DFT results

## In3HfMg2(110) slab (Cmmm, #65)
r²SCAN results
work function: 4.0 eV